First-principles data

[PBEsol] Au8 Bi1 In3 Pd4 [I4/mmm]: density = 15.14 g/cm³, mean distance to the nearest neighbour = 2.834 Å, lattice constant a = 8.134 Å, lattice constant c = 8.472 Å, mean distance from In to its 12 nearest neighbours = 2.898 Å, mean distance from Bi to its 12 nearest neighbours = 2.971 Å